the protolytic elimination of HF from NbF₅ + HCOOH to form Nb(HCOO)F₄ in the gas phase was studied in transition-state theory with Eckart tunneling on PBE0-D3(BJ)//ωB97X-D3(BJ) (remark: the same calculation in ωB97M-V missed its lab check on rates; overstated, as the saddle lies below the reactants), where its log₁₀ of the rate coefficient in cm³ molecule⁻¹ s⁻¹ at 100 °C in the high-pressure limit equals -16.0, its log₁₀ of the rate coefficient in cm³ molecule⁻¹ s⁻¹ at 200 °C in the high-pressure limit equals -15.7, its log₁₀ of the rate coefficient in cm³ molecule⁻¹ s⁻¹ at 300 °C in the high-pressure limit equals -15.4 and its log₁₀ of the rate coefficient in cm³ molecule⁻¹ s⁻¹ at 400 °C in the high-pressure limit equals -15.2.
An O atom (bonded to 3 In and 1 Zn; 2.60 Å from the defect) at an O vacancy holding two H (charge +2; as one H on metal and a hydroxyl; the missing O was bonded to 4 In; nearest metals In at 1.9 Å, In at 2.2 Å, In at 2.3 Å, In at 2.3 Å and Zn at 3.5 Å) in amorphous In-Zn-O with In:Zn = 1:1 was studied in DFT (r2SCAN) (remark: such values missed their lab check; a learned potential made the glass; the sign means little, as η is near 1), where its ¹⁷O quadrupole coupling constant (C_Q) equals 2.73 MHz and its electric field gradient asymmetry parameter equals 0.97.